When RuSbAs (space group Pmn2$_1$, #31) is calculated with DFT-r2SCAN (remark: without LO-TO splitting), the highest zone-center phonon frequency is 273 cm-1.

When MgScGaO$_4$ (space group Imma, #74) is calculated with DFT-r2SCAN (remark: without LO-TO splitting), the highest zone-center phonon frequency is 711 cm-1.